DFT results

Compound	Symmetry	Case	experiment	Theory	Remark	Result
monoclinic Cu2MgIn2Se5	Cm	-	-	r2SCAN meta-GGA	-	formation energy per atom -0.7 eV atom⁻¹
cubic MgLaScIn	F-43m	-	-	SG4	-	compression modulus 54 GPa
monoclinic AsPTe3	Cm	-	-	r²SCAN+D3(BJ)	-	formation energy per atom 0.1 eV atom⁻¹
Sr2CaO3	P-3m1	-0.5% biaxial strain in the (0001) plane	-	HSE06 hybrid DFT	-	calculated lowest direct bandgap 5.041 eV
tetragonal LiAgGa2Se4	I-4	-	-	N12	-	longitudinal acoustic velocity (polycrystalline average) 3.778 km/s; aggregate shear-wave velocity VS 1.961 km/s; Debye temperature from elastic constants 227.1 K
orthorhombic ordered Nb0.5Ta0.5Mo2	Cmmm	-	-	PBEsol+DMFT	-	highest long-lived on-site d-electron moment in the paramagnetic (PM) phase 0.049 Bohr magnetons; maximum instantaneous local moment of a d shell 1.744 Bohr magnetons; effective mass enhancement 1.075
tetragonal TiSiC2	P-4m2	uniaxial strain ∥ [110]: -0.5%	-	DFT-LDA	-	calculated lowest direct bandgap 0.294 eV
monoclinic SrP4	P2_1/c	-	-	HSE06 hybrid DFT	-	formation energy per atom -0.5 eV atom⁻¹
tetragonal La2YSn	P4/mmm	-	-	r2SCAN meta-GGA	-	electronic DOS in a window of about ±0.2 eV centered on the Fermi energy 1.181 states/eV per atom; average vF 3.230 10⁵ m/s; ħω_p (directional average) 3.479 eV; intraband plasma energy for polarisation parallel to the basal plane 3.448 eV; ωp ∥ c 3.541 eV; direction-averaged ρλ 16.61 10⁻¹⁶ Ω m²
monoclinic Li3AsSe3S	Cm	-	-	DFT (PBEsol)	without LO-TO splitting	highest phonon wavenumber at q = 0 (without LO–TO splitting) 426 cm⁻¹
orthorhombic Mn2Co3Tl	Cmmm	-	-	r2SCAN meta-GGA	-	softest optical mode frequency at q = 0 (negative if unstable) 63.92 cm⁻¹
ZnHg3Te4	R3m	-	-	Stillinger-Weber (force field)	without LO-TO splitting	highest phonon wavenumber at q = 0 (without LO–TO splitting) 262 cm⁻¹
trigonal Ga4B2As5Sb	P3m1	-	-	HSE06 hybrid DFT	-	calculated lowest direct bandgap 0.369 eV
hexagonal GdSH	P6_3/mmc	-	-	rev-vdW-DF2+U	-	average electron effective mass 0.30 mₑ
rhombohedral ordered Cd0.75Hg0.25S0.75Te0.25	R3m	-	-	Stillinger-Weber (force field)	-	V/N 27 Å3/atom
tetragonal Sc2HfInC	P4/mmm	uniaxial strain ∥ [110]: +1%	-	DFT (PBEsol)	-	softest optical mode frequency at q = 0 (negative if unstable) 119.5 cm⁻¹
rhombohedral ordered Sn0.25Ge0.75S0.25Se0.75	R3m	-	-	PET-OMat-S (machine-learned potential)	-	elastic constant C44 26.72 GPa; Poisson's ratio from the Hill-averaged bulk and shear moduli 0.251; longitudinal acoustic velocity (polycrystalline average) 3.451 km/s; aggregate shear-wave velocity VS 1.990 km/s; Debye temperature from elastic constants 227.3 K
trigonal NaIrS2	P-3m1	-	-	DFT (PBEsol)	-	compression modulus 79 GPa
MgZnSe2	P3m1	at 3 GPa	-	HSE06 hybrid DFT	-	calculated lowest direct bandgap 2.954 eV
cubic MgNi3S4	P-43m	under +3% shear between [001] and [110]	-	HSE06 hybrid DFT	-	calculated band gap Eg 0.0 eV
cubic Cd4Te3O	P-43m	-	-	vdW-DF-cx	doubtful: it includes the strain energy of another functional's geometry	formation energy per atom -0.4 eV atom⁻¹
trigonal ZnLaPt2Al2	P-3m1	-	-	mBEEF	-	electronic DOS in a window of about ±0.2 eV centered on the Fermi energy 0.413 states/eV per atom
tetragonal AgSb	I4_1/amd	-	-	PET-OMat-S (machine-learned potential)	-	V/N 23 Å3/atom
tetragonal ZrHfAg	P4/nmm	-	-	rev-vdW-DF2	-	V/N 20 Å3/atom
NiPtPb2	P-3m1	-	-	SevenNet-0 (machine-learned potential)	-	isotropic shear modulus μ (Hill approximation) 27.09 GPa; isotropic Young's modulus in the Voigt–Reuss–Hill (VRH) scheme 73.95 GPa; elastic constant C11 121.2 GPa; elastic constant C12 74.78 GPa; elastic constant C13 74.32 GPa; elastic constant C33 132.4 GPa
monoclinic KBr2	C2/m	(100) biaxial strain, ε = +4.5%	-	AM05	-	softest optical mode frequency at q = 0 (negative if unstable) 24.56 cm⁻¹
trigonal RbLiGeF6	P312	-	-	r²SCAN+D3(BJ)	-	formation energy per atom -3.0 eV atom⁻¹
alpha-BeO	-	(10-10) biaxial strain, ε = -2%	unstrained BeO (bromellite, P63mc): highest zone-centre phonon 1097 cm⁻¹ (Raman)	DFT-LDA	without LO-TO splitting	highest phonon wavenumber at q = 0 (without LO–TO splitting) 917 cm⁻¹
orthorhombic RuPtO4	Cmmm	under an applied pressure of 4 GPa	-	DFT (PBEsol)	-	electronic DOS in a window of about ±0.2 eV centered on the Fermi energy 0.616 states/eV per atom
hexagonal RbAlPH	P6_3mc	-	-	DFT-LDA	without LO-TO splitting	highest phonon wavenumber at q = 0 (without LO–TO splitting) 1684 cm⁻¹
CH5NO2	Pc	-	-	BEEF-vdW	-	V/N 9 Å3/atom
Zn2HgAsI3	Pm	-	-	HSE06 hybrid DFT	-	softest optical mode frequency at q = 0 (negative if unstable) 24.22 cm⁻¹